{"formula": "W (100)/single-layer PtTe2", "xc": "r2SCAN+rVV10", "remark": "the sheet didn't stay whole", "unrelaxed work of separation [J/m²]": 3.12, "spacing [Å]": 2.16, "work function of the contact [eV]": 4.20, "change of vacuum level on adding the sheet [eV]": 0.497}